DFT results

Q: What does HSE06 ΔSCF on r²SCAN+rVV10 geometries give for a surface Al atom (bonded to F and 2 O, and to Cl of the adsorbate; 1.0 Å below the adsorbate-free surface's top heavy atom) beside intact adsorbed TaCl5 on a-Al2O3 with F coverage of 7.2 nm⁻² (coverage 0.90 per nm²) (remark: its lab check passed, but had no case like this; one small patch, and a learned potential made the glass; the surface is metastable, as it has a lower form; its calibration, in a metal, may not carry over; a bond of the surface opens)?
A: The E_B(Al 2p3/2) (adsorbate-free surface E_vac = 0, calibrated to one experimental line) is 80.91 eV.